First-principles data

| compound | case | functional | remark | result |
|---|---|---|---|---|
| nitrogen vacancy near the SiO2/GaN(1-100) interface | 6.2 Å into the GaN from interface 1, at a site bonded to 4 Ga | HSE | one site in one model; this method missed its lab check | (+1/0) charge transition level above the VBM of amorphous SiO2 3.82 eV; trap level (+1/0) below EC of a-SiO2 3.65 eV; Et − Ev (0/-1), GaN 3.08 eV; E_CBM(GaN) − ε(0/-1) 0.13 eV; (0/-1) charge transition level above the VBM of amorphous SiO2 3.97 eV; trap level (0/-1) below EC of a-SiO2 3.50 eV |
| interstitial H near the interface of SiO2 on relaxed Si0.5Ge0.5(001) | 8.6 Å into the Si0.5Ge0.5 from interface 1, bonded to 2 Si at charge +1, bonded to 1 Si at charge -1 | HSE | one site in one model; a metastable level; this method missed its lab check | (0/-1) charge transition level above the VBM of amorphous SiO2 4.38 eV; trap level (0/-1) below EC of a-SiO2 3.09 eV |
| near-interface C interstitial in the nitrided SiO2/4H-SiC(11-20) stack | 0.9 Å into the 4H-SiC from interface 2, bonded to 1 O at charge +2, bonded to 1 N + 3 Si at charge -2 | HSE | one site in one model; this method missed its lab check | (0/-1) charge transition level above the VBM of amorphous SiO2 5.44 eV; trap level (0/-1) below EC of a-SiO2 2.04 eV |